DFT results

PBE gives NiRuGeSi (P1) (4 + 4 superlattice) an average distance from Ni to its 13 nearest neighbors of 2.674 Å. LDA predicts that a free-standing 2D crystal of tungsten sulfide (WS₂) has an ionization potential of 5.9 eV. PBEsol predicts that orthorhombic intermetallic BaSrPt₂Al₂ (Pmm2, No. 25) (superlattice with 1/1 periodicity) has a volume per atom of 26 Å³/atom. PBE+rVV10L gives a free-standing 2D crystal of ordered In₀.₅Ga₀.₅S (remark: doubtful) a CBM depth below vacuum of 4.6 eV. PBEsol predicts that orthorhombic Mo₂Ni₂Cu₂AlIr (Pmmm, No. 47) (superlattice with 1/1 periodicity) has a volume per atom of 13 Å³/atom. SevenNet-l3i5 (machine-learned potential) predicts that tetragonal intermetallic Fe₂Ni₂Co (P4/m, No. 83) (superlattice with 1/1 periodicity) has a formation energy from the elements of -0.1 eV atom⁻¹. PBEsol gives trigonal europium strontium gold arsenide (EuSrAu₂As₂) (P3̄m1, No. 164) a formation energy from the elements of -0.9 eV atom⁻¹. GLLB-SC gives HfZrSn2S6Se2 (P3m1) (1 + 1 superlattice) a conduction-band effective mass of 0.61 mₑ. PBE+D3(BJ) gives a free-standing 2D crystal of yttrium chloride (YCl) (2L, parallel, top-layer Cl over bottom-layer Y) an a-axis lattice constant of 3.676 Å, an average distance from each atom to its closest neighbor of 2.759 Å, a z_max − z_min of the atomic positions of 15.72 Å and a center-to-center interlayer distance of 9.360 Å. r2SCAN predicts that HfTiCN (P3m1) has a volumetric mass density of 9.526 g/cm^3, an average distance from each atom to its closest neighbor of 2.203 Å, an a-axis lattice constant of 3.089 Å, a unit cell dimension c of 5.323 Å and an average distance from Ti to its 6 nearest neighbors of 2.195 Å. PBE+D3(BJ) gives trigonal cadmium magnesium zinc selenide (CdMgZn₂Se₄) (P3m1, No. 156) (remark: doubtful: it includes the strain energy of another functional's geometry) a formation energy from the elements of -0.8 eV atom⁻¹. MACE-MPA-0+D3(BJ) (machine-learned potential) gives a free-standing 2D crystal of InGaSSe (double layer, 180° relative rotation, Se facing a hollow of the other layer) an interlayer binding energy E_b of the two sheets of 0.329 J/m2. r2SCAN+D3(BJ) predicts that a free-standing 2D crystal of gallium selenide (GaSe) (two monolayers stacked with a 180° twist, selenium above selenium) has an a-axis lattice constant of 3.749 Å, an average distance from each atom to its closest neighbor of 2.444 Å, a z_max − z_min of the atomic positions of 13.42 Å and a center-to-center interlayer distance of 8.670 Å. rev-vdW-DF2 predicts that a free-standing 2D crystal of SnSb₂Te₄ has a calculated minimum direct band gap of 0.763 eV. PBE gives orthorhombic iron cobalt nickel boride (FeCoNi₂B₄) (Pmm2, No. 25) (superlattice with 1/1 periodicity) a calculated bandgap energy of 0.0 eV. PBE predicts that Co3Ag (P63/mmc) has a net spin moment of 1.3 Bohr magnetons per atom. HSE06@PBE gives monoclinic ordered ZnSe₀.₅S₀.₅ (Cm, No. 8) a calculated bandgap energy of 2.7 eV. PET-OMat-S (machine-learned potential) predicts that orthorhombic iron cobalt boride (FeCoB₂) (Pmma, No. 51) (superlattice with 1/1 periodicity) has a volume per atom of 8 Å³/atom. PBEsol predicts that trigonal In₆AsPSb₄ (P3m1, No. 156) (superlattice with 1/1 periodicity) has a formation energy from the elements of -0.1 eV atom⁻¹. PBE gives Mg2TlInH6 (P4/mmm) (1 + 1 superlattice) a volume per atom of 13 Å³/atom. PBE predicts that GaAlNAs (P3m1) (remark: doubtful: it includes the strain energy of another functional's geometry) has a formation energy from the elements of -0.2 eV atom⁻¹. HSEsol predicts that a free-standing 2D crystal of indium sulfide (In₂S₃) has a calculated bandgap energy of 1.8 eV. PBEsol predicts that rhombohedral potassium lithium tantalum oxide (KLiTa₂O₆) (R3, No. 146) has a maximum zone-centre vibrational frequency of the computational cell of 934.5 cm-1. LDA predicts that monoclinic PdNiGeSi (Pm, No. 6) has a calculated bandgap energy of 0.0 eV. PBEsol+D3(BJ) gives LiCuSb (P63mc) a density of states N(E) averaged over approximately E_F ± 0.4 eV of 0.377 states/eV per atom. BLYP gives trigonal ordered Mo₀.₅W₀.₅N (P3m1, No. 156) (superlattice with 2/2 periodicity) (remark: doubtful: it includes the strain energy of another functional's geometry) a formation energy from the elements of -0.4 eV atom⁻¹. optB86b-vdW gives a free-standing 2D crystal of molybdenum telluride (MoTe₂) (remark: doubtful: it includes the strain energy of another functional's geometry) a formation energy from the elements of -0.2 eV atom⁻¹. MACE-MPA-0+D3(BJ) (machine-learned potential) gives triclinic ordered Zr₀.₅Ti₀.₅Cl₄ (P1̄, No. 2) (superlattice with 2/2 periodicity) a volume per atom of 27 Å³/atom. PBE gives orthorhombic ZnCdTi₂C₂Se₂ (Pmm2, No. 25) (superlattice with 1/1 periodicity) an average distance from Zn to its 2 nearest neighbors of 2.032 Å. rigid-ion Morse (force field) gives monoclinic BaSrZrTiO₆ (Pm, No. 6) (superlattice with 1/1 periodicity) (remark: doubtful) a Debye temperature derived from elastic moduli of 585.3 K. PBEsol predicts that monoclinic Ga₄PAsBi₂ (Cm, No. 8) has a volume per atom of 26 Å³/atom. SCAN gives orthorhombic CoNiGeSi (Pmm2, No. 25) a density of states N(E) averaged over approximately E_F ± 0.4 eV of 0.442 states/eV per atom.